Simulation summary

Calculations on the reaction AlH(CH3)2* → Al(CH3)2* + H* on Al/Rh-terminated RhAl(110) precovered with 7.9 CH3 per nm² (1.01 nm² cell) with harmonic transition-state theory on RPBE//rev-vdW-DF2 (remark: the surface itself rearranges; the layer rearranges into a higher form than its reference, and a lower one may exist) yield a log₁₀ of the forward rate constant k_f (s⁻¹) at 200 °C of -1.9, a log₁₀ of the forward rate constant k_f (s⁻¹) at 300 °C of 0.2, a log₁₀ of the forward rate constant k_f (s⁻¹) at 400 °C of 1.8 and a log10 of the site-normalized backward rate constant in s⁻¹ at unit coverages, 300 °C of 8.0.
Calculations on Co at the Al position in 2H-AlN (charge +1, spin 5/2, about C3v symmetry, nucleus: Al with 4 N at 1.88 to 1.94 Å, 3.1 Å from the atom with the most spin, mean of 3 alike) with HSE06 hybrid DFT yield an e²qQ/h of ²⁷Al of 6.40 MHz, a η_EFG of 0.07, a spin density integrated over the atom's Voronoi cell of 0.011 electrons, a s-projected spin magnetization within the atom's PAW sphere of 0.001 electrons, a p-orbital spin population in the atom's PAW sphere of 0.004 electrons and a d-orbital spin population in the atom's PAW sphere of 0.004 electrons.